rev-vdW-DF2//r2SCAN+rVV10 run on amorphous SiO₂ with a methylated surface, used as a model of SiOCH, having 2.8 Si-CH₃ and 1.4 OH per square nanometer, reaction [C4H10O3Si]H* + Ru(EtCp)2 → [C4H10O3Si]Ru(EtCp)* + EtCpH (Ru(EtCp)2 = bis(ethylcyclopentadienyl)ruthenium) at a full inhibitor layer of butyltrihydroxysilane (bound by Si(nBu)(OH)3 → SiC4H11O3* + H*; 2.8 per nm²), less one molecule per cell,, 1.45 nm² supercell (remark: not checked against measurements; one patch of a glass that a learned potential made; the separated products may be too high; the slab may have a lower form) finished: reaction energy between isolated reactants and isolated products = 1.76 eV
optB88-vdW//r2SCAN+rVV10 run on bare Cu(111), reaction MoCl5 → MoCl4* + Cl* at a full inhibitor layer of butylphosphonic acid (bound by BuPO3H2 → PC4H10O3* + ½ H2; 5.4 per nm²), 1.48 nm² cell (remark: not checked against measurements; the inhibitors move aside, over an unknown barrier) finished: ΔE_r for forming the adsorbed products from the non-interacting reactants = 1.36 eV
optB88-vdW//r2SCAN+rVV10 run on amorphous Si₃N₄ with surface densities of 4.3 NH₂ and 4.3 NH per nm², reaction N-H* + Si2H6 → N-SiH3* + SiH4, 1.16 nm² supercell (remark: not checked against measurements; its edge-sharing tetrahedra may be unusually reactive; one patch of a glass that a learned potential made; the slab has a lower form) finished: ΔE_r for forming the adsorbed products from the non-interacting reactants = -1.10 eV, reaction energy between isolated reactants and isolated products = -0.80 eV, E_des of the gaseous product = 0.30 eV
optB88-vdW//rev-vdW-DF2 run on elementary step cyclo[CH(CH₃)CH₂CH₂CH₂CH₂]* → cyclo[C(CH₃)CH₂CH₂CH₂CH₂]* + H* on the Rh(211) surface (remark: not checked against measurements) finished: Δ_rE for separately adsorbed species = -0.13 eV